Computed values

| formula | space group | theory | bulk modulus B [GPa] |
|---|---|---|---|
| Ni8P | Cmmm | DFT (LDA) | 242 |
| LaCo₂ | P6/mmm | DFT-r2SCAN | 88 |
| BiCu₂SbS₄ | P2₁/m | r2SCAN+D4 | 57 |
| Ti₂FeAl₃ | R3̄m | DFT-r2SCAN | 126 |
| YAg₆F₁₂ | R3̄ | DFT-r2SCAN | 61 |
| SrReO₄ | I4₁/a | DFT-r2SCAN | 73 |
| Cu₁₄MgO₁₆ | P1 | r2SCAN+U+rVV10 | 122 |
| In₂Ti₃N₄ | P3̄m1 | DFT (LDA) | 156 |